HSE06+D3(BJ) run on AlAs (aluminum arsenide), (110) facet, 6.1 Å slab finished: valence band maximum below the vacuum level = 5.81 eV [expt.: AlAs (F-43m): ionisation energy 6 eV]
DFT (PBE) run on CdIn2Se4 (cadmium indium selenide) [I-42m], (101) facet, 10.6 Å slab finished: valence band maximum below the vacuum level = 5.76 eV
DFT (PBEsol) run on Zn5SSe4 (100) surface [I-4m2], 5.9 Å slab finished: valence band maximum below the vacuum level = 5.67 eV
DFT (PBE) run on ScInN2 (scandium indium nitride), (110)-oriented film, parent-cubic {100} orientation, thickness of about 9 Å, with replacement of the outermost scandium by aluminum finished: valence band maximum below the vacuum level = 4.25 eV
HSE06@PBE run on BiSb3S6, two-dimensional structure (remark: doubtful) finished: valence band maximum below the vacuum level = 6.01 eV
r2SCAN meta-GGA run on TiO2 (titanium oxide) [P6222], (10-11) facet, 3.9 Å slab finished: valence band maximum below the vacuum level = 7.80 eV [expt.: TiO2 (anatase, I41/amd): ionisation energy 7.3 eV (valence band maximum relative to vacuum)]
DFT (PBE) run on ZrTiO4 [Pc], (010) surface, 14.9 Å film finished: valence band maximum below the vacuum level = 7.20 eV
revPBE run on InGaAlAs3 (indium gallium aluminum arsenide) [Cm], (010) facet, 6.2 Å slab finished: valence band maximum below the vacuum level = 4.93 eV
HSE06 hybrid DFT run on InSb (indium antimonide), (110) facet, 11.6 Å slab finished: valence band maximum below the vacuum level = 4.88 eV [expt.: ionisation energy 4.77 eV (single crystal, (110) face, photoelectric threshold)]
DFT (PBEsol) run on SnCSi6 (11-20) surface [R3m], 3.7 Å slab finished: valence band maximum below the vacuum level = 4.74 eV
r2SCAN meta-GGA run on ScBiSb2Te6, sheet (remark: doubtful) finished: valence band maximum below the vacuum level = 5.64 eV
WC run on Ge2Sc2SeTe4 (010) surface [Cm], 11.5 Å slab finished: valence band maximum below the vacuum level = 4.90 eV
r²SCAN+D3(BJ) run on Al2O3 (aluminum oxide), (0001)-oriented film, with a thickness of about 9 Å finished: valence band maximum below the vacuum level = 7.03 eV
DFT (PBEsol) run on Al3AsSb2 (11-20) surface [P3m1], 8.5 Å slab finished: valence band maximum below the vacuum level = 5.01 eV
DFT (PBE) run on Sn2NBr, two-dimensional structure finished: valence band maximum below the vacuum level = 5.42 eV
HSEsol run on SiO2 [Pna21], (010) surface, 14.2 Å film finished: valence band maximum below the vacuum level = 9.36 eV [expt.: SiO2 (amorphous): ionisation energy 9.4 eV]